We ran PBEsol on hexagonal ordered LaNiAs0.5P0.5 [P-6m2] and found that its phonon-limited resistivity at 300 K is 36.8 μΩ cm.
We ran r2SCAN+rVV10 on monoclinic BaBr2Cl [C2/m] and found that its volume is 32.8 Å³ per atom.
When monoclinic LaBiS3 [P21/m] is calculated with r2SCAN, the formation energy is -1.48 eV per atom.
We ran r2SCAN on rhombohedral cobalt oxide hydroxide [R3m] and found that its density is 4.97 g/cm³ and its cohesive energy is 4.43 eV/atom. In experiments on CoO(OH) (R-3m), the density is 4.72 g/cm³.
When orthorhombic SrSnS3 [Pnma] (temperature: 300) is calculated with self-consistent phonons (a learned potential corrected by r2SCAN+rVV10, on DFT's structure as the potential relaxed it when warm), the lowest static frequency in the superlattice at 300 K by SCPH in a potential corrected to r2SCAN is 30 cm⁻¹, the static frequency of the softest mode that doubles the cell at 300 K by SCPH in a potential corrected to r2SCAN is 30 cm⁻¹, the static frequency of the lowest optical mode at Γ at 300 K by SCPH in a potential corrected to r2SCAN is 51 cm⁻¹, the anharmonicity σ at 300 K by SCPH in a potential corrected to r2SCAN+rVV10 is 0.22, the volume at 300 K by SCPH in a potential corrected to r2SCAN is 22.88 Å³ per atom and the vibrational free energy at 300 K by SCPH in a potential corrected to r2SCAN is -14.5 meV per atom.
We ran r2SCAN on Ca2InNbO6 [P21/c] and found that its electron effective mass is 1.03 electron masses.
We ran r2SCAN+rVV10 on BaAuSnBi [Cmcm] and found that its volume is 30.6 Å³ per atom.
We ran r2SCAN+rVV10 on orthorhombic BaAg2SiS4 [I222] and found that its density is 4.67 g/cm³, its energy above competing phases is -25 meV/atom and its cohesive energy is 4.28 eV/atom.
We ran PBEsol against the same mixture on tetragonal Ca2Sn5Sb [P4/mmm] (compare: mixture) and found that its energy in PBEsol above the mixture of its competing phases is -18 meV per atom.
When hexagonal NaRa3 [P63/mmc] is calculated with r2SCAN, the calculated band gap is 0.00 eV.
When trigonal CaMg5Sb4 [P-3m1] is calculated with r2SCAN+rVV10, the magnetic moment is 0.00 μB per atom.
We ran G0W0 with the Bethe-Salpeter equation (from r2SCAN) on tetragonal AgZnVO4 [I-4] (remark: estimated for the indirect exciton, with the direct one at 3.39 eV) and found that its calculated optical gap by G0W0 and the Bethe-Salpeter equation is 3.23 eV.
When ScRhPd2H2 [C2] is calculated with r2SCAN, the phonon-limited resistivity at 300 K is 18.7 μΩ cm.
We ran r2SCAN+rVV10 on rhombohedral Rb3C6H2 [R-3m] and found that its width of the clear window above the lowest plasmon is 1.43 eV, its width of the hyperbolic range of photon energy is 1.08 eV, its chroma C* is 66, its lightness L* is 52, its redness a* is 39 and its yellowness b* is 54.
We ran r2SCAN on kesterite CZTSe [I-4] and found that its calculated band gap with spin-orbit coupling, negative for an overlap is 0.04 eV.
We ran Boltzmann equation in PET-MAD, on a structure that the potential relaxed and DFT didn't on cubic NaCu3TiSe4 [P-43m] (temperature: 300) and found that its share of the lattice thermal conductivity that is tunnelling between modes at 300 K by the Boltzmann equation in a learned potential is 9 %, its share of the heat-carrying phonons' scattering that is by four-phonon collisions at 300 K by the Boltzmann equation in a learned potential is 15 %, its free path beyond which half of the heat is carried at 300 K by the Boltzmann equation in a learned potential is 14.5 nm, its lattice thermal conductivity along a at 300 K by the Boltzmann equation in a learned potential is 1.74 W/(m K), its lattice thermal conductivity along b at 300 K by the Boltzmann equation in a learned potential is 1.74 W/(m K) and its lattice thermal conductivity along c at 300 K by the Boltzmann equation in a learned potential is 1.74 W/(m K).
When ZrRh6Si4 [P-6m2] is calculated with linear response in PBEsol, the electron-phonon coupling λ is 0.29.
When rhombohedral BaSi8 [R-3m] is calculated with r2SCAN, the volume is 22.4 Å³ per atom.
We ran r2SCAN on rhombohedral Fe3GaC [R-3m] and found that its root-mean-square Fermi velocity is 1.71 10⁵ m/s and its excess of the majority spin's squared plasma frequency over the minority's is 0.0 eV².
When orthorhombic AgSbP14 [Pnma] (temperature: 300) is calculated with r2SCAN, the share of the heat-carrying phonons' scattering that is by four-phonon collisions at 300 K by the Boltzmann equation in r2SCAN is 10 % and the free path beyond which half of the heat is carried at 300 K by the Boltzmann equation in r2SCAN is 21.7 nm.
When La2IrI [R-3m] is calculated with LDA, the formation energy is -1.05 eV per atom.
When MgIr2Al [P4/mmm] is calculated with r2SCAN, the magnetic moment is 0.00 μB per atom.
When Zr2Te3 [R3m] is calculated with r2SCAN+D4, the density is 6.56 g/cm³, the energy above competing phases is 85 meV/atom and the states at Fermi level is 0.37 per eV per atom.
When hexagonal La2ThBe3Si3 [P63/mcm] is calculated with r2SCAN+rVV10, quasi-harmonic to first order, the mean linear thermal expansion at 300 K by r2SCAN is 7.4 10⁻⁶/K, the mean linear thermal expansion from 300 to 1000 K by r2SCAN is 8.3 10⁻⁶/K, the mean Grüneisen parameter at 300 K by r2SCAN is 1.15 and the thermal pressure coefficient at 300 K by r2SCAN is 2.07 MPa/K.
We ran HSE06 on KLiO [Cmce] and found that its volume is 14.7 Å³ per atom.
When tetragonal NiPtCuAl [P4/nmm] is calculated with r2SCAN, the formation energy is -0.55 eV per atom.
When tetragonal CaTl2Sn [P4/mmm] is calculated with r2SCAN, the formation energy is -0.31 eV per atom.
We ran HSE06 on orthorhombic NH2F7 [Cmm2] and found that its calculated band gap is 6.43 eV.
When AgRh(CO3)2 [P-31c] is calculated with r2SCAN+D4, the magnetic moment is 0.00 μB per atom.
We ran r2SCAN on tetragonal ordered Hf0.5Zr0.5O2 [I-4m2] and found that its electronic permittivity is 4.00, its lowest optical vibration at Γ is 131 cm⁻¹, its highest vibration at Γ, with the longitudinal shift is 781 cm⁻¹ and its mean frequency of the polar vibrations is 351 cm⁻¹.
When orthorhombic Rb7NbAs4 [Pmn21] is calculated with r2SCAN+rVV10, the lowest optical vibration at Γ is 31 cm⁻¹ and the top vibration frequency is 274 cm⁻¹.
When hexagonal LiGaGe [P63mc] is calculated with r2SCAN, the plasmonic quality −ε1/ε2 at 250 nm is 1.08, the reflectance at 250 nm is 68 %, the transmittance of daylight through a film 10 nm thick is 13 % and the contrast of the reflectance between polarisations at 250 nm is 9 points.